DFT results

formula & case & functional & remark & ¹⁷O quadrupolar coupling constant C_Q [MHz] \\
\hline
underdense amorphous InGaZnO4 of density 5.24 g/cm³ & O atom (bonded to 2 Ga and 1 Zn; 2.93 Å from the defect) at interstitial H (charge -1; as H on metal; nearest metals Ga at 1.6 Å, Zn at 3.1 Å, Zn at 3.2 Å, Ga at 3.2 Å and Zn at 3.3 Å) & HSE06 on r2SCAN geometries & such values missed their lab check; a learned potential made the glass; usually not the lowest form at this charge & 4.23 \\